DFT results

crystal; space group; method; remark; formation energy [eV per atom]; experimental value
B1 NSc; -; PET-OMat-S+D3(BJ) (machine-learned potential); -; -2.14; formation enthalpy = -75 kcal/mol (298 K)
trigonal Al2CNZr4; P-3m1, no. 164; optB88-vdW; doubtful: it includes the strain energy of another functional's geometry; -0.98; -
monoclinic O8Sn3Zn2; C2/m, no. 12; MACE-MPA-0 (machine-learned potential); -; -1.66; -
rhombohedral C3Ge2Pb3Sn2; R3m, no. 160; optB88-vdW; doubtful: it includes the strain energy of another functional's geometry; 0.95; -
trigonal Al3N2P; P3m1, no. 156; PBE; doubtful: it includes the strain energy of another functional's geometry; -0.87; -
AlGaAs2; Pm; PBEsol; -; -0.36; -
Al4TeSe2S; P3m1; PET-OMat-S+D3(BJ) (machine-learned potential); -; -0.58; -
tetragonal Cd3Cu2O8Sn3; P4mm, no. 99; PBE+D3(BJ); -; -0.85; -
RuCoRh; P3m1; PBE; doubtful: it includes the strain energy of another functional's geometry; 0.15; -
orthorhombic OSn; Cmc2_1, no. 36; SevenNet-l3i5 (machine-learned potential); doubtful: it includes the strain energy of another functional's geometry; -1.16; OSn (tetragonal, P4/nmm): formation enthalpy = -286 kJ/mol
orthorhombic ordered Si0.5Ge0.5; Imm2, no. 44; PBE; -; 0.02; -
cubic Ag3CMg; Pm-3m, no. 221; RPBE; -; 0.54; -